Computed values

| compound | symmetry | system | functional | average nearest-neighbor distance [angstrom] | slab thickness d between the centres of the outermost atoms [angstrom] | closest atom–atom distance [angstrom] |
|---|---|---|---|---|---|---|
| monoclinic Al2GaLi3O6 | C2/m | (100) surface, film thickness 8.7 Å | PBEsol | 1.868 | 7.212 | 1.690 |